DFT results

melt-quenched amorphous Zn0.68W0.2In0.12O1.46 / r2SCAN+rVV10 (remark: a learned potential made the glass; this method failed its lab check; its conductivities tend to be low) / AF thermal conductivity at 600 K 0.693 W m⁻¹ K⁻¹
amorphous Ta72Ba28 oxide / r2SCAN+rVV10 (remark: a learned potential made the glass; this method failed its lab check; its conductivities tend to be low) / AF thermal conductivity at 100 K 0.303 W m⁻¹ K⁻¹ / AF thermal conductivity at 150 K 0.390 W m⁻¹ K⁻¹ / AF thermal conductivity at 200 K 0.454 W m⁻¹ K⁻¹ / AF thermal conductivity at 250 K 0.502 W m⁻¹ K⁻¹ / AF thermal conductivity at 400 K 0.583 W m⁻¹ K⁻¹ / AF thermal conductivity at 500 K 0.610 W m⁻¹ K⁻¹
amorphous As20Se60Te20 / r2SCAN+rVV10 (remark: a learned potential made the glass; this method failed its lab check; its conductivities tend to be low) / AF thermal conductivity at 600 K 0.144 W m⁻¹ K⁻¹
melt-quenched amorphous ZnInGaOx (Zn:In:Ga = 49:35:16) / r2SCAN+rVV10 (remark: a learned potential made the glass; this method failed its lab check; its conductivities tend to be low) / AF thermal conductivity at 100 K 0.465 W m⁻¹ K⁻¹ / AF thermal conductivity at 150 K 0.601 W m⁻¹ K⁻¹ / AF thermal conductivity at 200 K 0.692 W m⁻¹ K⁻¹ / AF thermal conductivity at 250 K 0.754 W m⁻¹ K⁻¹ / AF thermal conductivity at 400 K 0.846 W m⁻¹ K⁻¹ / AF thermal conductivity at 500 K 0.873 W m⁻¹ K⁻¹